First-principles data

Hf₂Ru₅GaSi₂ (No. 127)
functional: r2SCAN
CIELAB lightness L*: 75
CIELAB a*: 1
b*: 0.00
chroma C*: 1

Ba₃Ir₂Zn (No. 14)
functional: r2SCAN
partial DOS of Ba 5d states at E_F per eV and Ba atom: 0.33
partial DOS of Ir 5d states at E_F per eV and Ir atom: 0.40
partial DOS of Zn 3d states at E_F per eV and Zn atom: 0.019